Calculated properties

Within PBEsol, thorium-site tantalum in zircon-type ThGeO4 (1 in 6) is found to have a total magnetic moment per cell of 0.926 μ_B. LiC6 (lithium carbide) (P6/mmm) was studied in PET-OMat-S (machine-learned potential), where its V/N equals 8.7 Å^3/atom. Within PBEsol, a neutral vacancy on the copper sublattice (site 2 of 2) in Cu4In3GaO8 (copper indium gallium oxide) (P-3m1) (48-atom cell, from the pure elements) is found to have an E_f of 1.19 eV. Within PBEsol, SnGe5C6 (P31m) is found to have an electron band mass of 0.34 m0. Within PBEsol, TiCrN2 (titanium chromium nitride) (P4/mmm) (remark: without LO-TO splitting) is found to have an ω_max(Γ) of 548 cm^-1. The (11-20) surface of CdMnTe2 (R3m) (9.2 Å film) was studied in PBE (remark: not the ground state), where its VBM depth below vacuum equals 4.73 eV. Within PBE+D3(BJ), a freestanding sheet of ScSbSeTe2 (Cm) (2 layers) is found to have a nearest-neighbor distance averaged over all atoms of 2.879 Å, a thickness d from the bottommost to the topmost atom of 16.78 Å and an average spacing between adjacent layers of 9.897 Å. Within PBE+D3(BJ), a freestanding sheet of Re3Se4Cl (P-1) (2 layers) is found to have an energy of cleavage of 0.45 J m-2. rutile HfO2(100) surface (7.3 Å film) was studied in MACE-MPA-0 (machine-learned potential), where its surface energy per unit area equals 1.13 J m-2. Within PBEsol, the (001) surface of CrSi (P213) (6.8 Å film) (remark: doubtful) is found to have a density of states within about 0.2 eV of the Fermi energy of 0.908 states/eV per atom. Within r2SCAN+rVV10, sulfur-site bismuth in Ga2SeS (P-6m2) (1 in 8) is found to have a calculated largest Eg near the Fermi energy of 1.378 eV and a calculated electronic gap between occupied and empty levels of 0.000 eV. Within rev-vdW-DF2, a freestanding sheet of ZnBi2Te4 (zinc bismuth telluride) (R-3m) (1 layer) is found to have an electron band mass of 0.22 m0.